isolated system of one neutral zinc atom and one neutral zirconium atom, for the lowest-energy unrestricted determinant found; scalar-relativistic CCSD(T) (remark: unlike r2SCAN's); 2M_S at R = 1.4 Å 0.00; 2M_S at R = 1.5 Å 0.00; 2M_S at R = 1.6 Å 0.00